DFT results

Calculations on an oxygen dopant on a nitrogen site (O_N) (site 3 of 3) in Mg2AlTaN4 in #31 (substitution level 1/16) with r²SCAN0 yield a computed width of the largest electronic gap close to EF of 3.138 eV, a computed HOMO-LUMO gap of 2.260 eV, a total magnetic moment per cell of 1 Bohr magnetons and a largest local magnetic moment (spin contribution) of 0.377 Bohr magnetons. With B3LYP, we obtain for ordered Rb2Se0.5Te0.5 in #166 a computed width of the largest electronic gap close to EF of 2.893 eV and a computed HOMO-LUMO gap of 2.893 eV. With HSE06, we obtain for a magnesium dopant on a gold site (Mg_Au) in Au2ZnAt4 in #111 (substitution level 1/8) a computed width of the largest electronic gap close to EF of 1.007 eV and a computed HOMO-LUMO gap of 0.000 eV. With HSE06, we obtain for a zinc dopant on a silver site (Zn_Ag) in Ag2CdSiS2Se2 in #5 (substitution level 1/8) a computed width of the largest electronic gap close to EF of 1.523 eV and a computed HOMO-LUMO gap of 0.000 eV. Calculations on Ba3Mn3Zn3Se8S in #1 (mid pair) with PBE0 (remark: not the ground state) yield a computed width of the largest electronic gap close to EF of 2.796 eV, a computed HOMO-LUMO gap of 2.796 eV, a total magnetic moment per cell of 30 Bohr magnetons and a largest local magnetic moment (spin contribution) of 4.673 Bohr magnetons. Experiment gives undoped Mg2SiO4 (forsterite, olivine, Pnma) a band gap of 8.8 eV (approximate). With PBEsol, we obtain for a tin dopant on a silicon site (Sn_Si) in dimagnesium silicate (Mg2SiO4) in #164 (12.5% Sn doping) a computed width of the largest electronic gap close to EF of 3.787 eV and a computed HOMO-LUMO gap of 3.787 eV. With HSE06, we obtain for a neutral missing selenium atom (v_Se) (site 1 of 2) in Cd2ZnS2Se in #8 (24 atoms/cell) a computed width of the largest electronic gap close to EF of 1.791 eV and a computed HOMO-LUMO gap of 1.791 eV. With r2SCAN, we obtain for a strontium dopant on a sodium site (Sr_Na) in sodium monouranate (Na2UO4) in #55 (substitution level 1/8) a computed width of the largest electronic gap close to EF of 1.907 eV and a computed HOMO-LUMO gap of 0.000 eV. When undoped GeS2 (phase not stated) is measured, the band gap is 3.4 eV. Calculations on a tin dopant on a germanium site (Sn_Ge) in germanium disulphide (GeS2) in #137 (substitution level 1/8) with evGW@r²SCAN yield a computed width of the largest electronic gap close to EF of 3.031 eV and a computed HOMO-LUMO gap of 3.031 eV. Calculations on an arsenic dopant on a selenium site (As_Se) (site 3 of 3) in ordered GeS0.5Se1.5 in #8 (8.33% As doping) with HSE06+D3(BJ) yield a computed width of the largest electronic gap close to EF of 1.672 eV, a computed HOMO-LUMO gap of 1.672 eV, a total magnetic moment per cell of 1 Bohr magnetons and a largest local magnetic moment (spin contribution) of 0.400 Bohr magnetons. With HSE06+D3(BJ), we obtain for neutral copper on the carbon site (Cu_C) (site 1 of 3) in CuN3C3H4Cl in #2 (24 atoms/cell) a computed width of the largest electronic gap close to EF of 1.670 eV, a computed HOMO-LUMO gap of 1.463 eV, a total magnetic moment per cell of 1 Bohr magnetons and a largest local magnetic moment (spin contribution) of 0.487 Bohr magnetons. With HSE06, we obtain for MgCd3S4 in P3m1 a computed width of the largest electronic gap close to EF of 2.552 eV and a computed HOMO-LUMO gap of 2.552 eV. With PBEsol0, we obtain for Ga substituting for Sn (site 1 of 4) in Mg3Sn5O8 in P4mm (1 in 10) a computed width of the largest electronic gap close to EF of 1.598 eV, a computed HOMO-LUMO gap of 1.598 eV, a total magnetic moment per cell of 1 Bohr magnetons and a largest local magnetic moment (spin contribution) of 0.126 Bohr magnetons. Calculations on N substituting for O (site 1 of 3) in CaHfGeO5 in C2/c (1 in 20) with HSE06 yield a computed width of the largest electronic gap close to EF of 2.989 eV, a computed HOMO-LUMO gap of 2.989 eV, a total magnetic moment per cell of 1 Bohr magnetons and a largest local magnetic moment (spin contribution) of 0.717 Bohr magnetons. Calculations on neutral tungsten on the manganese site (W_Mn) in double perovskite Ca2MnWO6 (40 atoms/cell) with HSE06 (remark: not the ground state) yield a computed width of the largest electronic gap close to EF of 0.810 eV, a computed HOMO-LUMO gap of 0.000 eV, a total magnetic moment per cell of 17 Bohr magnetons and a largest local magnetic moment (spin contribution) of 4.350 Bohr magnetons. Calculations on a neutral missing tellurium atom (v_Te) in a sheet of ordered GaTe0.5Se0.5 (32 atoms/cell) with HSE06 yield a computed width of the largest electronic gap close to EF of 1.597 eV and a computed HOMO-LUMO gap of 1.597 eV.